Calculated properties

formula & symmetry & theory & remark & cell volume per atom [A^3/atom] \\
\hline
BaSrGe & F-43m & GGA-PBEsol & - & 39.2 \\
weberite-type Na₂Te₂O₇ & - & SevenNet-0 (machine-learned potential) & - & 13.0 \\
zinc gallium telluride & I-42m & r²SCAN & - & 30.6 \\
Ta₃NbS₈ & Immm & GGA-PBEsol & - & 19.7 \\
MgCd₂Ga & Cmcm & GGA-PBEsol & doubtful & 20.0 \\
KCuFCl₂ & I4/mcm & r²SCAN & - & 19.8 \\
CsZnTlF₄ & Fmm2 & GGA-PBEsol & - & 18.0 \\
Ir₄SbAs₃S₄ & R3 & PET-OMat-S (machine-learned potential) & - & 17.3 \\
Nb₈Pd & Fmmm & r²SCAN & - & 17.6 \\
W₂Mo₂S₂Te₅Se & Cm & HSE06+D3 & - & 23.1 \\
tin sesquiselenide & R-3c & r²SCAN & - & 27.8 \\
Mg2CdTe3 & Cc & HSE & - & 34.3 \\
Rb₃K₂CuAsP & R3m & r²SCAN & - & 31.8 \\
MgGaVS₃Se & Cm & r²SCAN & - & 23.4 \\
Pb₅SnTe₆ & C2/m & GGA-PBEsol & - & 33.1 \\
TaNbI6Br2 & C2 & r²SCAN+D3(BJ) & - & 34.7 \\
Ta₂W₆NbMo & Amm2 & HSE & - & 16.3 \\
ScCrO₄ & I4₁/amd & GGA-PBEsol & - & 11.5 \\
Pb₂SSe & P4/nmm & GGA-PBEsol & - & 27.1 \\
Hg2CuTi-type Mn₂CoGe & - & GGA-PBEsol & doubtful & 11.3 \\
Ir₂CoPtGe₄Si₄ & P2/m & r²SCAN & - & 15.7 \\
BaSr₃Pd₂Ag₆Ga₈ & Fmm2 & GGA-PBEsol & - & 21.1 \\
Na4BrCl3 & Pm-3m & GGA-PBEsol & - & 23.2 \\
BeZnTe₂ & P3m1 & MACE-MPA-0 (machine-learned potential) & - & 26.3 \\